When BaZn11Al in C2/m is calculated with DFT-r2SCAN, the ρλ along the worst axis is 24.3 ×10⁻¹⁶ Ω m².

When MgPd₆Te₂ (magnesium palladium telluride) in P6̄2m is calculated with DFT-r2SCAN, the ρλ along the worst axis is 21.7 ×10⁻¹⁶ Ω m².